Calculations on a La3 Pt1 Rh2 Sn3(10-10) slab (P-62m, no. 189) (19.4 Å film) with r2SCAN+SOC yield a work function φ of 2.69 eV.
With LDA, we obtain for an Ir3 Pt1(11-20) slab (R-3m, no. 166) (5.5 Å film) a work function φ of 5.08 eV.
Calculations on an Ir1 La2(10-10) slab (P-3m1, no. 164) (7.3 Å film) with MGGAC yield a work function φ of 2.55 eV.
Calculations on a Ga3 Hf3 Zn1(100) slab (C2/m, no. 12) (9.5 Å film) with GGA-PBEsol yield a work function φ of 4.01 eV.